First-principles data

- Sm3CBi (Pm-3m): r2SCAN+U E(trivalent) − E(divalent) -0.49 eV per ion, volume contraction on going from the divalent to the trivalent state 11.4 %
- potassium heptafluoroprotactinate(V) (C2/c, no. 15): DFT-r2SCAN net spin moment 0.0 μ_B/atom
- antimony(III) fluoride (R-3, no. 148): DD-r2SCANH with spin-orbit coupling lowest direct band-to-band transition energy minus band gap in DD-r2SCANH 0.43 eV
- Ba3Mn5O8 (P-4, no. 81): r2SCAN+U net spin moment 0.3 μ_B/atom